First-principles data

* Cs<sub>3</sub>Bi<sub>2</sub> [#15]: r2SCAN+rVV10 nearest neighbours (Bi–Bi) 2.95 Å, nearest neighbours (Cs–Bi) 3.85 Å, nearest neighbours (Cs–Cs) 4.04 Å